Calculated properties

- NiSi [Pnma], dissolved Mg, rich limits set by the pure elements or spontaneous vacancies, ignoring other compounds: optB86b-vdW on r2SCAN geometries (remark: the same calculation in r2SCAN missed its lab check; this route is in doubt) equilibrium Ea for Si-vacancy-assisted diffusion from the ground-state site, Ni-rich 2.20 eV, activation energy for Si-vacancy-mediated diffusion at equilibrium under Si-rich conditions, referenced to the most stable site 3.18 eV
- tetragonal moly disilicide [I4/mmm], Zn solute, rich limits from the elemental reference phases or the onset of spontaneous vacancy formation, neglecting secondary compound phases: r²SCAN (remark: this method missed its lab check; may not be converged with the cell's size; this route is in doubt) equilibrium Ea for Si-vacancy-assisted diffusion from the ground-state site, Mo-rich 2.69 eV, activation energy for Si-vacancy-mediated diffusion at equilibrium under Si-rich conditions, referenced to the most stable site 3.40 eV
- orthorhombic titanium disilicide [Fddd], Ge solute, rich limits from the elemental reference phases or the onset of spontaneous vacancy formation, neglecting secondary compound phases: optB86b-vdW on r2SCAN geometries (remark: the same calculation in r2SCAN missed its lab check) equilibrium Ea for Si-vacancy-assisted diffusion from the ground-state site, Ti-rich 2.10 eV, activation energy for Si-vacancy-mediated diffusion at equilibrium under Si-rich conditions, referenced to the most stable site 2.93 eV
- hexagonal tantalum disilicide [P6222], Zn solute, rich limits from the elemental reference phases or the onset of spontaneous vacancy formation, neglecting secondary compound phases: PBEsol on r2SCAN geometries (remark: the same calculation in r2SCAN missed its lab check) equilibrium Ea for Si-vacancy-assisted diffusion from the ground-state site, Ta-rich 2.31 eV, activation energy for Si-vacancy-mediated diffusion at equilibrium under Si-rich conditions, referenced to the most stable site 3.18 eV